DFT results

Crystal	Case	Functional	Remark	Result
a regular Si-Si bond near the interface of SiO2 on relaxed Si0.25Ge0.75(001)	0.7 Å into the Si0.25Ge0.75 from interface 2, at a site bonded to 2 Ge + 1 O + 1 Si	TASK	one site in one model; shallow levels aren't counted	sole stable charge state within the Si$_{0.25}$Ge$_{0.75}$ band gap 0.00 e
β-Si3N4(0001) with 6.0 NH2 and 6.0 NH per nm²	band of the rock of NH2 bonded to Si (the 3rd highest in wavenumber of 3 such; one mode per cell) at the reacting site after the step N-HfCl(NH2)2* + NH3 → N-Hf(NH2)3* + HCl (earlier: HfCl4 binds at N-H and loses Cl as HCl, then NH3 replaces the grafted group's Cl with NH2, releasing HCl (twice)), 1.5 nm² cell	rev-vdW-DF2	such values missed their lab check in r2SCAN+rVV10; the product may have lower forms; less sure, as it couples to atoms that were held	harmonic vibrational wavenumber ν̃ 859 cm-1